First-principles data

Calculations on Ag2Hg2P2Se5S3 in P1 with PBEsol+D3(BJ) (remark: doubtful: it includes the strain energy of another functional's geometry) yield an alloy formation enthalpy from the Pc parent compounds AgHgPS$_{4}$ and AgHgPSe$_{4}$ of 3.245 meV/atom.

With r²SCAN+SOC, we obtain for Ag2Hg2P2Se3S5 in P1 (remark: doubtful: it includes the strain energy of another functional's geometry) an alloy formation enthalpy from the Pc parent compounds AgHgPS$_{4}$ and AgHgPSe$_{4}$ of 0.180 meV/atom.